Stillinger-Weber (force field) run on rhombohedral Hg2Cd3Se5 (No. 160) finished: mean atomic volume = 27.9 A^3/atom
MGGAC run on CoRh2Se4 (C2/m) finished: max. atomic spin moment ms = 2.421 Bohr magnetons
GGA-PBEsol run on orthorhombic MgZn2HgSe4 (No. 40) finished: reciprocal of the direction-averaged inverse hole effective mass = 0.188 m_e, ΔE vs. I-4 order = 4.350 meV per atom
r2SCAN meta-GGA run on monoclinic BaCuMnTe3 (No. 11) (remark: doubtful: it includes the strain energy of another functional's geometry) finished: enthalpy of formation = -0.84 eV/atom
HSE06+D3(BJ) run on rhombohedral TiSHCl (No. 160) finished: theoretical Eg = 2.05 eV
MACE-MPA-0+D3(BJ) (machine-learned potential) run on monoclinic InGaAl4As4P2 (No. 8) finished: Debye temperature ΘD from the average sound velocity = 352.4 K
SevenNet-0+D3(BJ) (machine-learned potential) run on orthorhombic Ag2HgSiS2Se2 (No. 42) (remark: without LO-TO splitting) finished: highest phonon wavenumber at q = 0 (without LO–TO splitting) = 473 1/cm
GLLB-SC run on monoclinic C6H2F4O2 (No. 14), biaxial ε∥ = +2%, (010) plane finished: CBM effective mass = 0.75 m_e
GAM run on monoclinic Co2Cu4Al (No. 12), biaxial ε∥ = -1%, (001) plane finished: magnetic moment = 0.40 μ_B/atom
GGA-PBEsol run on Ni3Sb (P63/mmc), at 10 GPa finished: theoretical Eg = 0.00 eV
evGW0@PBEsol run on tetragonal La2Y2O4I3Br (No. 107), fixed La2Bi2O4I3Br cell finished: theoretical Eg = 5.58 eV
DFT-LDA run on NbMoS4 (R3m), +4.5% shear strain between [11-20] and [1-100] finished: density of states within about 0.2 eV of the Fermi energy = 0.443 states/eV per atom
MACE-MPA-0 (machine-learned potential) run on LuSc2InN4 (P2/m) finished: Hill-averaged shear modulus GH = 136.5 GPa, isotropic Young's modulus in the Voigt–Reuss–Hill (VRH) scheme = 328.3 GPa, Poisson's ratio (Voigt–Reuss–Hill average) = 0.203, longitudinal acoustic velocity (polycrystalline average) = 7.020 km s⁻¹, polycrystalline shear wave velocity = 4.288 km s⁻¹, Debye temperature ΘD from the average sound velocity = 612.7 K
DFT-LDA run on cubic PuRh3 (No. 221), biaxial ε∥ = +2.4%, (111) plane finished: density of states within about 0.2 eV of the Fermi energy = 4.455 states/eV per atom, average Fermi velocity = 0.909 10⁵ m/s
SevenNet-l3i5 (machine-learned potential) run on LiLa2RuO6 (C2/m) finished: enthalpy of formation = -2.43 eV/atom
PBEsol+DMFT run on hexagonal copper(II) sulfide (CuS) (No. 186) finished: maximum dynamically screened moment of a d shell in the paramagnetic state = 0.027 Bohr magnetons, max. instantaneous d moment = 0.553 Bohr magnetons, mass enhancement m*/m = 1.040
r²SCAN+rVV10 run on CrPt12Zn3 (P4/mmm), -1.5% biaxial strain in the (001) plane finished: mean atomic volume = 14.4 A^3/atom
GGA-PBEsol run on trigonal InAl3PAs3 (No. 156) finished: enthalpy of formation = -0.37 eV/atom
rMS-RPBEl run on TiNbMo6 (P4/mmm) (remark: doubtful: it includes the strain energy of another functional's geometry) finished: enthalpy of formation = -0.11 eV/atom
optB88-vdW run on monoclinic C14H12F4At2N2 (No. 14) (remark: doubtful) finished: CBM effective mass = 2.80 m_e
HSE06+BSE run on tetragonal BaLaFeTiO6 (No. 82) (remark: not the ground state) finished: reflectance (589 nm) = 16.69 %, real refractive index (589 nm) = 2.382
rVV10 run on ZrVS3Se (Pm), +1.5% uniaxial strain along [010], other dimensions held finished: avg. NN distance rNN = 2.472 angstrom, minimum first-shell distance around V = 2.432 angstrom, maximum distance from V to its first-shell neighbors = 2.536 angstrom
PBEsol+DMFT run on CrPt2 (Immm) (remark: not the ground state) finished: maximum dynamically screened moment of a d shell in the paramagnetic state = 1.469 Bohr magnetons, max. instantaneous d moment = 2.576 Bohr magnetons, mass enhancement m*/m = 2.261
HSE06+D3(BJ) run on monoclinic TiSnSSe3 (No. 8), biaxial ε∥ = -1%, (100) plane finished: density of states within about 0.2 eV of the Fermi energy = 0.133 states/eV per atom